Task: estimate the r2SCAN+rVV10 result for the etch step (*O)SiF3 + H2S(g) → *OH + SiF3(SH)(g) (H2S breaking the last Si-O back bond; once the site has reacted with 1 HF) on OH-terminated α-quartz SiO2(0001) (geminal silanols, 9.7 OH/nm²) (1.44 nm² surface cell).
Answer: highest occupied level of the slab relative to the vacuum level before reaction -8.18 eV, LUMO level of the slab before the etch step (E_vac = 0) -1.92 eV, highest occupied energy level of the slab relative to vacuum after the reaction step and removal of any gaseous product -8.14 eV and lowest unoccupied energy level of the slab relative to vacuum after the reaction step and removal of any gaseous product -1.90 eV

Q: What does r2SCAN+rVV10 give for the etch step (*Si)2(*SiH)Si(NH2) + H2O(g) + H2O(g) → (*Si)2(*SiH)Si(OH) + H2O(g) + NH3(g) (H2O replacing NH2, with a second H2O as the proton's relay) on Si(100)-(2×1), with one NH2 and one H on each dimer, and every NH2 on the same side of the row (1.18 nm² cell) (remark: its k-points omit Γ, so the gap may be too wide)?
A: The highest occupied level of the slab relative to the vacuum level before reaction is -4.54 eV, the LUMO level of the slab before the etch step (E_vac = 0) is -3.02 eV, the highest occupied energy level of the slab relative to vacuum after the reaction step and removal of any gaseous product is -4.54 eV and the lowest unoccupied energy level of the slab relative to vacuum after the reaction step and removal of any gaseous product is -2.99 eV.